Computed values

## an extra O atom in amorphous Mo36Si18N46, in one cell, at the highest saddle of the easiest endless path, with nearby atoms Si 1.77, Mo 2.04, Mo 2.14, Mo 2.37, Mo 2.51, Mo 2.61 Å away
r2SCAN results
remark: a learned potential made the glass
magnitude of the imaginary mode of O in a rigid host, lowest of three modes: 140 1/cm
median of the three oxygen vibration frequencies in the frozen-host approximation: 477 1/cm
vibration frequency of the stiffest of the three oxygen modes in a static host: 627 1/cm

## additional O atom in a-ZrB₂, in one cell, at the highest saddle of the easiest endless path, with nearby atoms B 1.42, Zr 2.08, Zr 2.09, Zr 2.65 Å away
r2SCAN results
remark: a learned potential made the glass
magnitude of the imaginary mode of O in a rigid host, lowest of three modes: 151 1/cm
median of the three oxygen vibration frequencies in the frozen-host approximation: 542 1/cm
vibration frequency of the stiffest of the three oxygen modes in a static host: 774 1/cm